Computed values

monoclinic zirconium(IV) oxide, chlorine-aluminum pair (Cl_O–Al_Zr), charge +1, spin 1/2, on the O site with 3 Zr at a mean 2.09 Å, about C1 symmetry, nucleus: Cl with 1 Al at 2.31 Å, 2 Zr at 2.52 to 2.55 Å and 1 O at 2.63 Å, part of the defect, 2.63 Å from the atom with the most spin; DD-PBE0 on HSE06 geometries (remark: this charge is never the stable one; the isotropic part lacks core polarization); isotropic part of the ³⁵Cl hyperfine interaction 10.6 MHz; A_aniso(³⁵Cl) (A∥ = A_iso + 2A_aniso) 11.6 MHz
4H-carborundum, vanadium incorporated on the silicon sublattice adjacent to chlorine incorporated on the carbon sublattice, 4H polytype, charge +2, spin 1, on the quasi-cubic site of C and the quasi-cubic site of Si, about C3v symmetry, nucleus: Cl with 3 Si at 2.29 Å and 1 V at 2.35 Å, part of the defect, 2.35 Å from the atom with the most spin; PBEsol on HSE06 geometries (remark: the isotropic part lacks core polarization; in a test radical the isotropic part was over 25% off the all-electron value); isotropic part of the ³⁵Cl hyperfine interaction -7.36 MHz; A_aniso(³⁵Cl) (A∥ = A_iso + 2A_aniso) -0.58 MHz